ordered Hf2In0.5Al0.5 in P-6m2, #187 | r2SCAN | formation energy: -0.23 eV/atom